compound	space group	functional	formation energy [eV/atom]
La2Ru3Ir	R-3m	r2SCAN	-0.29
CaY2Zn6	P6/mmm	r2SCAN	-0.38